Calculated properties

ThPd2H2 in No. 191; SevenNet-0 (machine-learned potential) (remark: doubtful: it relaxed to a cell whose proportions differ from the given one's by over 8%); lowest optical phonon at the zone centre (negative if imaginary) -45.31 cm⁻¹
Ag2BiSn in P-6m2; PET-MAD-S 1.6 (machine-learned potential); lowest optical phonon at the zone centre (negative if imaginary) 28.79 cm⁻¹
Sb2TaNbS8, sheet, -1% biaxial strain in its plane; PET-OMAD-S (machine-learned potential); lowest optical phonon at the zone centre (negative if imaginary) 32.91 cm⁻¹
Na2O in Pn-3m; DFT (PBEsol); lowest optical phonon at the zone centre (negative if imaginary) -30.51 cm⁻¹
TiRu2Al in P4/mmm, +1% uniaxial strain along [001]; SevenNet-0 (machine-learned potential); lowest optical phonon at the zone centre (negative if imaginary) 102.2 cm⁻¹
aluminum orthophosphate (AlPO4) in No. 82, uniaxially strained by +1.2% along [110]; DFT (PBEsol); lowest optical phonon at the zone centre (negative if imaginary) 105.5 cm⁻¹
Janus SnSSe, biaxially strained by -0.75% in the (0001) plane; PET-MAD-S 1.6+D3(BJ) (machine-learned potential); lowest optical phonon at the zone centre (negative if imaginary) 141.6 cm⁻¹
ScAl2N3 in P63mc; DFT (PBEsol); lowest optical phonon at the zone centre (negative if imaginary) 76.29 cm⁻¹; mean electronic relative permittivity 5.550; long-wavelength refractive index (mean over directions) 2.356; birefringence (extraordinary less ordinary index) -0.003
Sc2InGaO6 in No. 187; DFT (PBEsol); lowest optical phonon at the zone centre (negative if imaginary) -135.0 cm⁻¹
beta-Zr2N2S, uniaxially strained by +1.5% along [1-100]; DFT-LDA; lowest optical phonon at the zone centre (negative if imaginary) 73.79 cm⁻¹; mean electronic relative permittivity 9.805; long-wavelength refractive index (mean over directions) 3.131
Ca3SeTe2 in No. 187; PET-OMat-S (machine-learned potential); lowest optical phonon at the zone centre (negative if imaginary) 55.35 cm⁻¹
RbNiCl3 in P63/mmc, -3% biaxial strain in the (0001) plane, other dimensions held; DFT (PBEsol); lowest optical phonon at the zone centre (negative if imaginary) 48.88 cm⁻¹
trigonal tellurium, +1% (0001) biaxial strain, out-of-plane dimension fixed; PET-MAD-S 1.6 (machine-learned potential); lowest optical phonon at the zone centre (negative if imaginary) 82.44 cm⁻¹
PbHgSTe in P3m1; PET-OMat-S (machine-learned potential); lowest optical phonon at the zone centre (negative if imaginary) 10.93 cm⁻¹
titania-II, uniaxially strained by -0.5% along [001]; DFT (r2SCAN); lowest optical phonon at the zone centre (negative if imaginary) 149.1 cm⁻¹
sperrylite (platinum diarsenide); DFT (PBEsol); lowest optical phonon at the zone centre (negative if imaginary) 101.1 cm⁻¹